{"compound": "Hf(NMe2)4 adsorbed on Ru(0001), with a quarter layer of O in hcp hollows (2×2)", "system": "molecular adsorbate, areal density 0.99 nm⁻²", "method": "r²SCAN+rVV10", "Bader charge on the adsorbate (net, positive for electron loss) [e]": 0.32, "work function shift upon adsorption [eV]": -1.36}
{"compound": "MoO2(C2H5)Cl adsorbed on Mo(110)", "method": "rev-vdW-DF2", "Bader charge on the adsorbate (net) [e]": -2.37, "work function change upon adsorption at one adsorbate per 1.12 nm² [eV]": -0.58, "top harmonic vibrational frequency of the adsorbed species [1/cm]": 2985}